{"formula": "RuIn₃", "case": "(100) thin film, thickness ≈ 7 Å, Ga substituted for the outermost In", "xc": "HSEsol+SOC", "remark": "doubtful: this k-mesh is coarse for a metal", "WF [eV]": 3.96}
{"formula": "Au₃Cu", "case": "(0001) thin film, t_film ≈ 12 Å, surface ∥ parent {0001}_hex, Pd replacing the outermost Au", "xc": "DFT-PBEsol", "WF [eV]": 5.19}